First-principles data

r2SCAN run on O4 V1 Zn2 (#74) finished: calculated bandgap = 0.76 eV
r2SCAN run on Y16NiW7O48 (P1) finished: formation enthalpy = -3.17 eV/atom
r²SCAN, against HSE06's band edges run on Bi2 O10 Se3 (#15), As(O) center finished: depth of the donor charge transition level from the CBM = 2.91 eV, acceptor energy level EA measured from the top of the valence band = 2.76 eV, deepest defect level measured from the nearest band edge = 2.23 eV, defect emission peak energy = 1.82 eV, classical capture barrier = 0.88 eV
r2SCAN run on La1 Li3 Pd2 (#191) finished: density = 5.54 g cm⁻³, energy above the convex hull of competing phases = 36 meV atom⁻¹, E_coh per atom = 3.24 eV/atom, total DOS at the Fermi energy = 0.28 per eV per atom
the study of a defect (r²SCAN+rVV10, against HSE06's band edges, with one trapped carrier's self-interaction removed) run on Se1 Te1 Zn2 (#160), Si(Te) center finished: energy of formation of the defect with the Fermi energy at the gap centre, in the growth limit that favours it = 1.98 eV, defect formation energy E_f (most stable site, EF at mid-gap, growth conditions favoring the defect) = 1.98 eV
RPBE run on In1 Sb4 Te7 (#164) (remark: on (0001)) finished: RPBE electric double-layer capacitance = 11.5 μF/cm², RPBE potential of zero charge U_PZC = -0.27 V
r²SCAN+rVV10 run on Ag1 In1 Mg2 S4 (#121) finished: formation enthalpy = -1.10 eV/atom
the study of adsorption in HSE06 (starting from r²SCAN+rVV10's structures) run on stibnite (Sb₂S₃), (100)-oriented surface finished: ΔE_ads(CO) at the HSE06 level = 0.01 eV